Q: What does DFT-r2SCAN give for a Vac$_\text{N}^{0}$ center in tetragonal In$_{2}$MgGeN$_{4}$ in I-42m, #121 (μ_N at the N-rich limit)?
A: The E$_{form}$ is 1.76 eV.

Task: estimate the DFT-r2SCAN result for a Vac$_\text{Au}^{0}$ center in tetragonal Sn$_{3}$AuBa in I4mm, #107 (μ_Au at the Au-rich limit).
Answer: E$_{form}$ 1.16 eV

Task: estimate the DFT-r2SCAN result for a Vac$_\text{O}^{0}$ center in monoclinic Sn$_{4}$Cu$_{4}$La$_{7}$SrO$_{24}$ in Pm, #6 (μ_O at the O-rich limit).
Answer: E$_{form}$ 2.01 eV

Q: What does r²SCAN+U give for a Vac$_\text{O}^{0}$ center in monoclinic Co$_{2}$SiP$_{4}$O$_{14}$ in C2/c, #15 (μ_O at the O-rich limit)?
A: The E$_{form}$ is 4.39 eV.